Computed values

| Crystal | Space group | Method | Result |
|---|---|---|---|
| Nb3Ag2 | I4/mmm | DFT-r2SCAN | interband ε2 (3 eV) 19; interband ε2 (5 eV) 11 |
| Ca$_{2}$ScAlO | P4/mmm, tetragonal | DFT-r2SCAN | formation energy -1.4 eV/atom |
| NbVMn$_{2}$ | Fm-3m, cubic | DFT-r2SCAN | reflectance (450 nm) 50 %; reflectance (550 nm) 50 %; reflectance (633 nm) 51 %; reflectance (650 nm) 51 % |
| Ca4Mn2Al2O11 | Fmmm | r2SCAN+U | elastic constant (C44) 103 GPa; elastic constant (C55) 94.7 GPa; elastic constant (C66) 81.0 GPa |
| YTaNi2Sn2 | Pmn21 | DFT-r2SCAN | mean Bader basin volume (Y) 15.3 Å³; mean Bader basin volume (Ta) 16.8 Å³; mean Bader basin volume (Ni) 17.2 Å³; mean Bader basin volume (Sn) 24.9 Å³ |
| CaAl$_{2}$ | P6$_{3}$/mmc, hexagonal | DFT-r2SCAN | plasma frequency 2.52 eV; rms Fermi velocity 6.26 ×10⁵ m/s; resistivity times mean free path 50.7 ×10⁻¹⁶ Ω m²; lowest plasma frequency 1.83 eV; highest plasma frequency 2.80 eV; resistivity times mean free path along best axis 42.3 ×10⁻¹⁶ Ω m² |
| V$_{3}$PdAu | I4mm, tetragonal | DFT-r2SCAN | plasma frequency 3.22 eV; rms Fermi velocity 2.77 ×10⁵ m/s; resistivity times mean free path 14.3 ×10⁻¹⁶ Ω m²; lowest plasma frequency 2.26 eV; highest plasma frequency 3.61 eV; resistivity times mean free path along best axis 11.5 ×10⁻¹⁶ Ω m² |
| Au$_{5}$InTe | P4/mmm, tetragonal | DFT-r2SCAN | resistivity times mean free path along worst axis 14.3 ×10⁻¹⁶ Ω m² |
| RhPt$_{9}$In$_{2}$ | P4/mmm, tetragonal | DFT-r2SCAN | plasma frequency 3.91 eV; rms Fermi velocity 3.28 ×10⁵ m/s; resistivity times mean free path 11.9 ×10⁻¹⁶ Ω m²; lowest plasma frequency 3.44 eV; highest plasma frequency 4.13 eV; resistivity times mean free path along best axis 11.1 ×10⁻¹⁶ Ω m² |
| Ni$_{5}$Pd$_{6}$Cu | Immm, orthorhombic | DFT-r2SCAN | mean Bader charge (Ni) 0.28 e; mean Bader charge (Pd) -0.27 e; mean Bader charge (Cu) 0.23 e |
| Y$_{6}$Au$_{5}$Zn | Cmmm, orthorhombic | DFT-r2SCAN | mean Bader basin volume (Y) 15.9 Å³; mean Bader basin volume (Au) 31.2 Å³; mean Bader basin volume (Zn) 24.4 Å³ |
| MgIr$_{7}$ | Fm-3m, cubic | DFT-r2SCAN | absorption of a small sphere in water (400 to 700 nm) 8.5 μm²/μm³; absorption of a small sphere in water (700 to 1350 nm) 2.0 μm²/μm³ |